When a neutral Br vacancy in a sheet of RhPoBr (36-atom supercell, referenced to the pure elements) is calculated with DFT (PBEsol), the defect formation energy is 2.58 eV. When a neutral Ba vacancy in BaHg2 in Imma (24-atom supercell, Ba-rich conditions) is calculated with HSE06 hybrid DFT (remark: doubtful: it includes the strain energy of another functional's geometry), the defect formation energy is 2.28 eV. We ran DFT (PBEsol) on the neutral O interstitial in Mn2Ni3Ge in R-3m (24-atom supercell, referenced to the pure elements) and found that its defect formation energy is -0.88 eV. When a neutral Ge vacancy (site 2 of 4) in SnGe7 in P-4m2 (32-atom cell, Ge-rich) is calculated with PET-MAD-S 1.6 (machine-learned potential), the defect formation energy is 1.76 eV. We ran DFT (PBEsol) on neutral antisite Sn on the Au sublattice (11-fold site) in Ca2Au3Sn2 in C2/m (42-atom supercell, referenced to the pure elements) (remark: doubtful) and found that its defect formation energy is 0.86 eV. We ran MS0 on neutral antisite Al on the As sublattice in In3AlAsSb3 in C2 (48-atom supercell, referenced to the pure elements) (remark: doubtful: it includes the strain energy of another functional's geometry) and found that its defect formation energy is 1.97 eV. When a neutral Al vacancy (site 2 of 4) in TiWPt2Al4 in Pmm2 (32-atom cell, from the pure elements) is calculated with DFT-LDA (remark: doubtful: it includes the strain energy of another functional's geometry), the defect formation energy is 2.57 eV. We ran PET-OMat-S (machine-learned potential) on a neutral Te vacancy (site 2 of 3) in W2Mo2S5Te3 in P3m1 (48-atom supercell, referenced to the pure elements) (remark: doubtful: it includes the strain energy of another functional's geometry) and found that its defect formation energy is 1.70 eV.